First-principles data

Compound  Space group  Case  Functional  Remark  Result
diamond-cubic Ge  Fd-3m  Au on Ge's site, in its lowest form at each charge  DFT-HSE06  the spin is unsure  V_rel (q = +1, EF = VBM) 3.8 Å3; V_rel (q = +1, EF = CBM) 11.9 Å3; lower bound over defect orientations of the formation energy change per unit tensile biaxial strain in the (001) plane, charge +1, Fermi level at VBM -93 meV/%; (dE_f/dε_∥)_max over orientations, (001) biaxial strain, tension positive, q = +1, EF = E_VBM 119 meV/%; rate of change of the formation energy with uniaxial-stress tensile strain along [110], q = +1, Fermi energy at the valence band edge, lowest value over orientations -46 meV/%; formation energy change per unit tensile strain under [110] uniaxial stress, highest value over orientations, q = +1, EF at the valence band maximum 58 meV/%
deprotonation of [Hf(C2H3O2)2(OH)2(H2O)2] to [Hf(C2H3O2)2(OH)3(H2O)]⁻ and H⁺ in aqueous solution  -  ligand, in any protonation state: acetate  ωB97M-V/SMD//B3LYP-D4 with 12 explicit outer waters plus a DLPNO-CCSD(T) correction found without them  the same calculation in ωB97M-V/SMD missed its lab check; the method's mean absolute error on like measurements is 1.9 log units  pK_a at 25 °C 5.9
zinc-blende InP  -  Cu-on-In substitution, charge -2, atom: P with 1 Cu at 2.30 Å and 3 In at 2.53 to 2.54 Å, 2.3 Å from the defect  HSE06 ΔSCF on r2SCAN geometries  such values missed their lab check, which had only other elements; one k-point can split like atoms by about 0.3 eV  ΔEB(P 2p) relative to the perfect crystal -0.78 eV
4H-CSi  -  S–C complex (S_{C}–C_{Si}), 4H polytype, charge +1, spin 1/2, on the hexagonal site of C and the quasi-cubic site of Si, about Cs symmetry, nucleus: Si with 4 C at 1.87 to 1.95 Å, 3.06 Å from the atom with the most spin, mean of 2 alike  DD-PBE0 on HSE06 geometries  the isotropic part lacks core polarization  isotropic part of the ²⁹Si hyperfine tensor -19.6 MHz; anisotropic HF interaction constant b for ²⁹Si (defined by A∥ = a + 2b) -1.77 MHz
ZnEt2 adsorbed on bare Nb(110)  -  coverage 0.81 per nm², intact  r2SCAN+rVV10  at best metastable, as a reacted form is lower in r2SCAN+rVV10  shortest interfacial Zn-Nb bond, adsorbate Zn to substrate Nb 2.71 Å; shortest interfacial C-Nb bond, adsorbate C to substrate Nb 2.31 Å; shortest interfacial H-Nb bond, adsorbate H to substrate Nb 2.14 Å; largest change in Zn-C bond length on adsorption 0.262 Å; largest change in C-H bond length on adsorption 0.047 Å; largest change in C-C bond length on adsorption -0.011 Å
dimerized (100) face of Si0.5Ge0.5, each dimer carrying OH on its silicon atom and H on its germanium atom, with the OH groups zigzagging from side to side along the row  -  Si atom (in SiH3; bonded to 3 H, and to O of the surface) of the adsorbed product of the step O-H* + SiH3(NiPr2) → O-SiH3* + HNiPr2, 0.82 nm⁻² coverage  HSE06 ΔSCF on r2SCAN+rVV10 geometries  not checked against measurements; one random arrangement of the alloy; the product may have lower forms  Si 2p3/2 binding energy shift relative to Si bonded to 3 H and N in gas-phase SiH3(NiPr2) -0.45 eV
amorphous-phase Ga2O3  -  O atom (neighbours Ga at 1.83 Å (which has 4 O), Ga at 1.91 Å (5 O), Ga at 2.05 Å (5 O); 2.73 Å from the defect) at an O vacancy holding one H (charge 0; as H on metal; the missing O was bonded to 4 Ga; nearest metals Ga at 1.7 Å, Ga at 2.2 Å, Ga at 2.2 Å, Ga at 2.3 Å and Ga at 3.4 Å)  LAK on r2SCAN geometries  not checked against measurements; a learned potential made the glass; this form is never the stable one in HSE06  one-third of the trace of the ¹⁷O hyperfine tensor -103 MHz; principal value of A(¹⁷O) with the smallest magnitude -94.0 MHz; ¹⁷O HFC tensor principal value of intermediate magnitude -94.0 MHz; ¹⁷O hyperfine principal value (largest in magnitude) -121 MHz
the aqueous oxidation of the Si-H bond of Si(OSiH3)(SiH3)2-H (a cluster model of silicon's native oxide) by H2O2 with HCl  -  3 further explicit waters, etchant at 1 mol/L, its parts already together, multistep oxidation  r2SCAN-D4/SMD//B3LYP-D4  this method missed its lab check; the change with temperature is unreliable  log10 of the Eyring rate constant per bond (s⁻¹) at 80 °C and 1 M preassociated etchant -2.9
sodium-doped HfO2, antipolar orthorhombic phase (Pbca), 6.25% of cation sites doped, 4.69% of oxygen sites vacant as compensation  -  zero stress, one Hf30Na2O61 special quasirandom structure (SQS)  DFT (LDA)  not checked against measurements  energy difference from the polar Pca2_1 phase, E − E(Pca2_1) -12.1 meV per formula unit
BN  F-43m  C on B's site next to Mg on B's site, charge +1, spin 1/2, about Cs symmetry, nucleus: N with 4 B at 1.56 to 1.57 Å, 2.33 Å from the atom with the most spin, mean of 2 alike  r2SCAN on HSE06 geometries  in a test radical the isotropic part was over 25% off the all-electron value  isotropic part of the nitrogen-14 hyperfine tensor 5.61 MHz; dipolar hyperfine coupling T of ¹⁴N (A∥ = A_iso + 2T) 3.87 MHz
amorphous Al2O3 surface at a coverage of 7.2 F atoms per nm²  -  Cl atom (bonded to Cl, and to Al of the surface) of intact adsorbed Cl2, 0.90 nm⁻² coverage  r2SCAN on r2SCAN+rVV10 geometries  one small patch, and a learned potential made the glass; the surface is metastable, as it has a lower form  initial-state Bader charge of Cl (no core hole) -0.10 e
GaInO4Zn  P2/m, No. 10  Si–Li complex (Si_{Ga}–Li_{Zn}), cation-ordered structure, total magnetic moment 1 μB for q = +1 and 0 μB for q = 0  HSE06 + one-dimensional multiphonon theory  from an extrapolated curve; such values missed their lab check badly, and real capture can be far faster  direct multiphonon hole capture cross-section at 300 K, charge state 0 1.4e-18 cm²; direct multiphonon hole capture cross-section at 150 K, charge state 0 3e-20 cm²; direct multiphonon hole capture cross-section at 450 K, charge state 0 6.5e-18 cm²; direct multiphonon hole capture coefficient at 300 K for the defect in charge state 0 1.1e-11 cm³/s; apparent activation energy Eσ for hole capture at charge 0, from the cross-section near 300 K 0.12 eV
hydroxylated monoclinic ZrO2(-111) surface (4.5 bridging OH/nm²)  -  C atom (bonded to 2 C and F, and to Zr of the surface) of intact adsorbed hexafluorobutadiene, 0.75 nm⁻² coverage  r2SCAN on r2SCAN+rVV10 geometries  -  initial-state Bader charge of C (no core hole) 0.29 e; q_Bader(C) with the core hole (hole charge included) -0.52 e; extra electrons in the adsorbate's Bader volumes with the core hole relative to the ground state (overestimate of charge transfer) 0.30
shorted capacitor of tetragonal (P42/nmc) Hf0.5Zr0.5O2 (100) between O-ended IrO2(100) electrodes  -  8 cation planes thick, ordered alloy, clamped to the polar phase's lattice, pseudocubic indices, fourfold axis in the plane along the polar phase's long axis, rutile IrO2 strained to fit the film, abrupt single-domain model  r2SCAN+rVV10  not checked against measurements; an electrode reconstructed  magnitude of the normal component of the electric field within the film 0.0 MV/cm
ZB AsGa  -  Zn–N complex (Zn_{Ga}–N_{As}), charge -1, C3v symmetry, local vibrational mode: the highest of 2, 2-fold degenerate  DFT-r2SCAN  -  harmonic frequency 492 1/cm; ω_harm (64-site cell, 1 k-point) 498 1/cm; harmonic wavenumber after ¹⁴N → ¹⁵N isotopic substitution at the defect N atom 477 1/cm
amorphous gallium-zinc oxide (1:2 Ga:Zn)  -  Zn atom (neighbours O at 1.96, 1.97, 2.02 and 2.06 Å; nearest metal Zn at 2.86 Å; 3.05 Å from the defect) at interstitial H (charge +1; as a hydroxyl; nearest metals Zn at 2.3 Å, Zn at 2.4 Å, Ga at 2.6 Å, Zn at 2.7 Å and Zn at 3.1 Å)  LAK on r2SCAN geometries  such values missed their lab check; a learned potential made the glass; includes a lasting rearrangement of the glass  ⁶⁷Zn quadrupolar coupling constant C_Q -15.9 MHz; EFG asymmetry parameter η 0.66
chlorinated monoclinic HfO2(-111), with 9.2 Cl per nm²  -  reaction Hf(CH3COO)3* + Cl* + CH3COOH(g) → Hf(CH3COO)4* + HCl(g) at a top Hf atom (originally bonded to 4 O and 3 Cl), 1.31 nm² cell  ωB97M-V//r2SCAN+rVV10  not checked against measurements; includes the strain of a crowded layer; may include a rearrangement of the surface  reaction energy of ligand uptake -0.33 eV
diffusion of the interstitial O in bulk IrAl  -  -  RPBE  the same calculation in r2SCAN missed its lab check  migration barrier Em 0.25 eV
clean C54-TiSi2(001) slab  -  C atom (bonded to 3 H and C; one of 6 alike) of intact adsorbed SiH2(NHtBu)2, 0.64 nm⁻² coverage  r2SCAN on r2SCAN+rVV10 geometries  the thin slab distorts; the surface is metastable, as it has a lower form; at best metastable, as a reacted form is lower; the hole is probably overscreened in this small cell  q_Bader(C) with the core hole (hole charge included) -1.10 e; extra electrons in the adsorbate's Bader volumes with the core hole relative to the ground state (overestimate of charge transfer) 0.45
NTi  Fm-3m, No. 225  Sn-on-N substitution  DFT-r2SCAN  not checked against measurements  solution energy of Sn relative to bulk Sn and N2 11.84 eV
short-circuited TaN(111)/Hf0.5Zr0.5O2(001)/TaN(111) capacitor with a polar Pca2_1 film and Ta-terminated electrodes  -  8 cation planes thick, ordered alloy, rock-salt TaN strained to fit the film, abrupt single-domain model, polarization counted from cubic fluorite, with 1 O added for each outermost cation at its top interface, polarized away from the top interface, planes counted from the interface that the polarization points away from  r2SCAN+rVV10  not checked against measurements  DOS(EF) of cation plane 7 0.0079 per eV per cation; DOS(EF) of cation plane 8 0.16 per eV per cation
HCOO on PF3-precovered Mo(110) (3.6 PF3/nm²)  -  surface cell area 1.12 nm²  RPBE//rev-vdW-DF2  the same calculation in rev-vdW-DF2 missed its lab check on clean surfaces  E_form (ref. H2O(g), CH4(g), H2(g)) 0.88 eV; adsorption energy relative to that on the clean surface (positive = destabilized) -0.10 eV
cleavage of adsorbed SiH2I2 to adsorbed SiH2I plus adsorbed I on Ni/Si-terminated NiSi(111) precovered to 1.9 dmap per nm²  -  1.54 nm² cell, dmap: 1-dimethylamino-2-propoxide  RPBE//rev-vdW-DF2  the layer has a lower arrangement that the search missed  Ea,rev (from separately adsorbed products) 2.66 eV; TS energy vs. gas-phase reactant 0.45 eV
(0001) surface of β-Si3N4 bearing 6.0 NH2 and 6.0 NH per square nanometer  -  band of the antisymmetric N-C stretch of CH3 bonded to N (one mode per cell) at the reacting site after the step N-Hf(NH2)(NMe2)2* + NH3 → N-Hf(NH2)2(NMe2)* + HNMe2 (earlier: Hf(NMe2)4 binds at N-H and loses NMe2 as HNMe2, then NH3 replaces the grafted group's NMe2 with NH2, releasing HNMe2), cell area 1.5 nm²  rev-vdW-DF2  not checked against measurements; the product may have lower forms  IR intensity per cell from the dynamic dipole normal to the surface 0.1 km/mol
aqueous-phase Si–O bond scission by H3PO4 + H3O⁺ in the SiO2 model cluster Si(OH)2F-OSi(OH)3  -  reactants plus 3 explicit H2O, preformed etchant complex conc. 1 M, associative mechanism, alt. to lowest path found  ωB97M-V/SMD//B3LYP-D4  this method missed its lab check  activation free energy at 25 °C (largest rise from the reactants or any earlier minimum) 63.8 kJ mol⁻¹
InSb:Be (F-43m, N_Be = 9.0×10²⁰ cm⁻³, 6.25% of In sites)  -  ordered neutral dopants, r2SCAN+rVV10 lattice parameters of the pristine host, spin-orbit coupling neglected  TASK on r2SCAN geometries  not checked against measurements  hole–dopant scattering potential (rms matrix element × cell volume) for states 0.68 Å⁻¹ apart and 0.27 eV from the band edge 5 eV Å³
cubic BN (F-43m) with Ge/(Ge+B) = 6.25% (5.3×10²¹ cm⁻³)  -  without spin-orbit coupling, periodic arrangement of neutral dopant atoms, undoped bulk r2SCAN cell dimensions  DFT-r2SCAN  the same calculation in HSE06 missed its lab check  calculated doping-induced band gap change between the host-like band edges -0.280 eV
rhodium at the coincidence-lattice interface between the (111) face of Cu and the (0001) face of Ru  -  1 solute per 0.72 nm², 13:12 surface unit cell match, twist angle 16.1°, Ru strain -2.7% and -2.7%  DFT-r2SCAN  not checked against measurements; an idealized interface, with no sites tried inside the Ru; the conductor would break within itself first  energy of segregation to the free ruthenium fracture surface from substitutional solution in bulk copper (negative when exothermic) 0.95 eV
monolayer α-In2Se3-type In2SSe2 whose planes run Se, In, S, In, Se from the bottom  -  in a form with sixfold metals and the middle anion off-centre, on its own relaxed lattice  DFT-PBEsol  not checked against measurements  energy measured from that of the polar configuration 22.67 meV per 5-atom cell
Mo3Si  Pm-3n  Hf on Mo's site  PBEsol on r2SCAN geometries  not checked against measurements  defect formation energy of dissolved Hf, chemical potentials fixed by bulk Hf and bulk Mo -0.10 eV
Ti(NMe2)4 adsorbed on bare θ-TaN(0001), ending in Ta  -  undissociated, 1.12 molecules/nm²  rev-vdW-DF2  the same calculation in r2SCAN+rVV10 missed its lab check; the surface is metastable, as it has a lower form; at best metastable, as a reacted form is lower in r2SCAN+rVV10  energy of adsorption, negative when adsorption is favorable -3.28 eV
clean NiAl(110)  -  ordered monolayer of the thiol C6HF5S (R-SH → RS* + ½ H2, R = pentafluorophenyl), 2-molecule cell, 3.46 molecules/nm²  BEEF-vdW on rev-vdW-DF2 geometries  not checked against measurements  ΔE_rxn per molecule (vs uncoated surface + gas, negative if favourable) -1.04 eV; work function Φ of the uncoated substrate 4.91 eV